At the r²SCAN level, Sn at the symmetric Σ7 [-111] tilt grain boundary on the (321) plane in bcc Mo (substitutional at a Mo site 1.8 Å from the GB plane, one solute per 0.93 nm²) (remark: this method missed its lab check) shows a segregation energy ΔE<sub>seg</sub> from a bulk Mo substitutional site (negative if bound) of -0.32 eV.

At the r²SCAN level, cobalt at the coincidence-lattice interface of molybdenum (110) with the titanium-terminated (111) face of TiN (substitution at the most open Mo site, coverage one solute per 0.98 nm², 14 and 13 surface cells matched, relative rotation 0.8°, TiN strained 0.2% and -2.7%) (remark: not checked against measurements; an idealized interface, with no sites tried inside the TiN) shows a segregation energy ΔE<sub>seg</sub> from a bulk Mo substitutional site (negative if bound) of -0.07 eV.